{"compound": "Ba4Si2SeS7", "space_group": "P1", "method": "DFT (PBEsol)", "computed band gap [eV]": 2.69}
{"compound": "InGaP2", "space_group": "Cmmm", "system": "at 6 GPa", "method": "PBEsol+D3", "computed band gap [eV]": 0.96, "experiment": "Ga0.5In0.5P (alloy, F-43m) at ambient pressure: band gap 1.9 eV (298 K, direct, random alloy (disordered Ga/In))"}